Computed values

| compound | symmetry | system | theory | remark | result |
|---|---|---|---|---|---|
| (1 1 0)-oriented CoGaTi2 surface | P4/mmm | 7.8 Å film | DFT-r2SCAN | - | density of electronic states g(E) within roughly 0.2 eV on either side of the Fermi level 0.896 states/eV per atom |
| (0 0 1)-oriented tantalum surface | Im-3m | 14.8 Å film | r2SCAN+SOC | - | density of electronic states g(E) within roughly 0.2 eV on either side of the Fermi level 0.981 states/eV per atom |
| Ni2Np | Fd-3m | Fe_Ni, 6.25% Fe | DFT-PBEsol | doubtful | density of electronic states g(E) within roughly 0.4 eV on either side of the Fermi level 1.980 states/eV per atom; DOS spin polarization near E_F 58.21 %; M_tot per cell 27.63 Bohr magnetons; maximum site-projected spin moment 3.050 Bohr magnetons |
| Al3CaGa3Ir | P4mm | - | DFT (LDA) | doubtful: it includes the strain energy of another functional's geometry | formation energy from the elements -0.5 eV/atom |